First-principles data

HfSSe in Cm by PBE0@PBE -> computed band gap 2.2 eV